clean Si(001)-(2×1) capped with a single atomic layer of Ge, reaction Sb (adatom) + Ge (top layer) → Sb (top layer) + Ge (adatom) (incorporation of an adatom), 2.36 nm² cell by HSE06-D3(BJ)//r2SCAN+rVV10 (remark: not checked against measurements) -> incorporation energy (negative if favourable) -0.32 eV
lutetium and tantalum co-doped HfO2, monoclinic P21/c polymorph, 12.5% and 12.5% of cation sites respectively, stress-free, one quasi-random Hf24Lu4Ta4O64 cell by hybrid DFT (HSE06) -> mean static k value at fixed strain 17.8, lowest principal low-frequency permittivity at constant strain, electronic plus ionic 14.8, median principal value of the static relative permittivity tensor, constant strain 18.3, ε_max^S (static, largest principal value) 20.3
hydroxylated anatase TiO2(001), with 4.7 terminal OH per nm², reaction OH* + aniline → NHPh* + H2O (surface group's replacement), 1.28 nm² cell by r2SCAN+rVV10 -> zero-point vibrational contribution to the activation energy out of the adsorbed precursor state -0.13 eV, zero-point vibrational contribution to the energy of the activated complex, relative to the separated reactants -0.08 eV, ZPE shift of the initial-state adsorption energy (before reaction) 0.05 eV, change in zero-point energy from the separated reactants to the separated products -0.10 eV
amorphous ternary oxide containing indium and gallium in a mole ratio of 3 to 1, H atom (neighbours Ga at 1.64 Å (which has 3 O), In at 2.25 Å (5 O); nearest O at 2.69 and 2.70 Å) at an O vacancy holding one H (charge -1; as H on metal; the missing O was bonded to 3 In and 1 Ga; nearest metals Ga at 1.6 Å, In at 2.3 Å, In at 2.6 Å, In at 3.0 Å and In at 3.6 Å) by HSE06 on r2SCAN geometries (remark: such values missed their lab check, which had only other elements; a learned potential made the glass; it may ionize in a larger cell; metals trap two of the electrons, and in HSE06 such forms are almost never as stable as charge +1) -> ²H NMR quadrupolar coupling parameter C_Q 0.060 MHz, η (EFG) 0.35
Al(Me-amd)Cl2 surface species on Al/Sc-terminated Al3Sc(111), Me-amd: N,N'-dimethylacetamidinate by r2SCAN+rVV10//rev-vdW-DF2 (remark: the same calculation in rev-vdW-DF2 missed its lab check; a pose with a barely broken bond is lower; some starts fell apart, so it may be short-lived) -> energy of adsorption (negative = exothermic) -1.46 eV, E_f [Al(s)/CH4(g)/NH3(g)/HCl(g)/H2(g) references] -0.07 eV
amorphous ternary oxide containing gallium and zinc in a mole ratio of 5 to 1, O atom (neighbours Ga at 1.80 Å (which has 4 O), Ga at 1.82 Å (5 O), Ga at 2.26 Å (5 O); 2.73 Å from the defect) at interstitial H (charge -1; as H on metal; nearest metals Ga at 1.7 Å, Ga at 2.0 Å, Ga at 2.2 Å, Ga at 2.7 Å and Ga at 2.9 Å) by LAK on r2SCAN geometries (remark: such values missed their lab check; a learned potential made the glass; usually not the lowest form at this charge) -> ¹⁷O NMR quadrupolar coupling parameter C_Q 5.27 MHz, η (EFG) 0.40
Al(C2H5) on Al-terminated RuAl(100) by rev-vdW-DF2 -> d_min(Al_ads-Al_surf) 2.67 Å, shortest Al–Ru bond length between adsorbate and surface 3.13 Å, shortest C–Al bond length between adsorbate and surface 2.32 Å, d(Al–C) in the adsorbate 2.16 Å, r_max(C–H), adsorbate-internal bonds 1.12 Å, C–C bond distance in the adsorbate 1.53 Å
gas-phase reaction MnCl2 → MnCl + Cl by ωB97M-V//PBE0-D3(BJ) -> bond dissociation enthalpy, ΔH_298 447.6 kJ mol⁻¹, Gibbs energy change on reaction at 298 K and 1 bar 410 kJ mol⁻¹, Gibbs energy change on reaction at 500 K and 1 bar 382 kJ mol⁻¹, Gibbs energy change on reaction at 700 K and 1 bar 355 kJ mol⁻¹
H adatom on clean α-Al2O3(0001), coverage 0.73 per nm² by HSE06-D3//r2SCAN+rVV10 (remark: not checked against measurements) -> adsorption energy, defined as E(adsorbate/surface) − E(surface) − E(free adsorbate) -1.14 eV, E(adsorbate/surface) − E(surface) − ½E(H2) 1.13 eV
rupture of the silicon–oxygen bond of the low-k organosilicate model compound Si(OSiH3)2(CH3)-OSiH3 by the NH2O⁻ anion in an aqueous medium, 3 further explicit waters, etchant at 1 mol/L, associative path by ωB97M-V/SMD//B3LYP-D4 (remark: this method missed its lab check) -> gas-phase electronic contribution to the activation free energy at 25 °C -72.2 kJ mol⁻¹, implicit-solvent correction to the activation free energy at 25 °C 44.8 kJ mol⁻¹, ΔZPE‡ at 25 °C 11.4 kJ mol⁻¹, thermal correction to ΔH‡ at 25 °C (ZPE not included) -0.9 kJ mol⁻¹, ΔG‡ − ΔH‡ at 25 °C (entropic term, −TΔS‡) 59.7 kJ mol⁻¹
MoP in No. 187, substrate-free layer, 1.11 nm thick, parallel to the (0001) plane, 7 atomic layers, both faces P-terminated by RPBE on rescaled r2SCAN geometries (remark: this method missed its lab check on elements' work functions) -> work function Φ 5.37 eV
β-Si3N4 (0001) with surface densities of 6.0 nm⁻² for NH2 and 6.0 nm⁻² for NH, N atom (in CH5AlN; bonded to 2 H and Al; accepting 3 H bonds from N) of the adsorbed product of the step N-AlMe2* + NH3 → N-AlMe(NH2)* + CH4 (earlier: AlMe3 monomer binds at N-H and loses Me as CH4), coverage 0.67 per nm² by HSE06 ΔSCF on r2SCAN+rVV10 geometries (remark: its lab check passed, but had no case like this; the product may have lower forms) -> N 1s BE (vs. E_vac of the adsorbate-free surface, one-point calibration to experiment) 401.72 eV, N 1s binding energy shift relative to the substrate peak 1.28 eV
V_O with added S near the a-SiO2/a-InGaZnO4 interface (model 2), 3.2 Å into the amorphous InGaZnO4 from interface 1 by HISS (remark: one site in one model; not checked against measurements) -> E_bind of S (isolated-atom reference, positive = stable against loss of the atom), same charge 0 with and without the atom 4.98 eV, E_b(S) at E_F = E_C of a-InGaZnO4 (vs. free S atom, E_b > 0 means bound) 4.98 eV
encounter complex in the gas-phase protolytic reaction of NbBr5 with N2H4 yielding Nb(NH2NH)Br4 and HBr, singlet by PW6B95-D3(BJ)//ωB97X-D3(BJ) (remark: not checked against measurements) -> enthalpy change from the free reactants at 298 K -112.3 kJ mol⁻¹
Si–O bond cleavage in Si(OSiH3)F2-OSiH3 (a cluster model of SiO2) by NH3 in aqueous solution, 3 further explicit waters, etchant at 1 mol/L, associative path by LC-ωPBE-D3(BJ)/SMD//B3LYP-D4 (remark: this method missed its lab check) -> G(INT3, adduct) − G(separated reactants) at 25 °C 39.4 kJ mol⁻¹, G(TS4) − G(separated reactants) for Si-O cleavage at 25 °C 48.2 kJ mol⁻¹, ΔG of the product complex vs. separated reactants (25 °C) 21.6 kJ mol⁻¹
clean Si0.5Ge0.5(100) with the p(2×2) buckled-dimer reconstruction, recoil ejection of Ge from the surface, kick along the outward normal to the Ge atom, which has 1 Ge-Ge and 2 Ge-Si bonds to the surface and lies 0.01 Å below the highest atom, 1.22 nm² cell at 0 K, one trajectory after a recoil of 7.778 eV by r2SCAN molecular dynamics -> normal translational energy E_n of Ge at time 13.09 fs 6.91 eV, normal translational energy E_n of Ge at time 24.03 fs 5.54 eV, normal translational energy E_n of Ge at time 39.16 fs 3.84 eV, normal translational energy E_n of Ge at time 57.35 fs 2.63 eV, normal translational energy E_n of Ge at time 74.98 fs 1.96 eV, normal translational energy E_n of Ge at time 98.53 fs 1.36 eV